crystal & case & method & remark & Ti 2p3/2 core-level shift with respect to the substrate line [eV] \\
\hline
TiN(100) (clean surface) & Ti atom (bonded to 4 Cl, and to N of the surface) of intact adsorbed TiCl4, adsorbed at an areal density of 0.86/nm² & PBEsol ΔSCF on r2SCAN+rVV10 geometries & its lab check passed, but had no case like this; less sure for a transition metal in a compound & 0.08 \\